Calculated properties

Calculations on a surface Zn atom (bonded to 2 F and O, and to N of the adsorbate; 0.2 Å below the adsorbate-free surface's top heavy atom) beside intact adsorbed aniline on fluorinated wurtzite ZnO(10-10), with 11.9 F per nm² (coverage 0.75 per nm²) with HSE06 ΔSCF on r2SCAN+rVV10 geometries (remark: its lab check passed, but had no case like this; the surface is metastable, as it has a lower form; its calibration, in a metal, may not carry over; a bond of the surface opens) yield a Zn 2p3/2 BE (vs. E_vac of the adsorbate-free surface, one-point calibration to experiment) of 1028.90 eV.